DFT results

## CuPt-ordered InGaSb2 (space group R3m), (11-20) surface, 11.4 Å film
HSE06+D3(BJ)-ATM results
electron affinity: 3.9 eV

## Ca3Cu2O4Cl2 (space group I4/mmm), (101) surface, 7.6 Å film
DFT (PBEsol) results
density of states within about 0.2 eV of the Fermi level: 0.436 states/eV per atom

## rock-salt CdS (space group Fm-3m), (110) surface, 5.7 Å film
PET-MAD-S 1.6 (machine-learned potential) results
surface energy: 0.9 J/m2

## HfSnSe2S2, freestanding sheet
DFT (PBEsol) results
remark: doubtful: it includes the strain energy of another functional's geometry
formation energy: -0.9 eV/atom

## BaSrO2 (space group R-3m, No. 166), (11-20) facet, 9.6 Å slab
PET-OMat-S+D3(BJ) (machine-learned potential) results
surface energy: 1.2 J/m2

## double perovskite Sr2CoReO6, yttrium-on-strontium substitution, doped with 10% yttrium
DFT (PBE) results
calculated gap between filled and empty levels: 0.000 eV

## WMoN (space group I41md, No. 109)
DFT (PBE) results
density of states within about 0.4 eV of the Fermi level: 0.611 states/eV per atom

## Bi3Se4 (space group R-3m, No. 166), freestanding sheet, thickness 1 layer
LDA (VWN) results
density of states within about 0.2 eV of the Fermi level: 0.325 states/eV per atom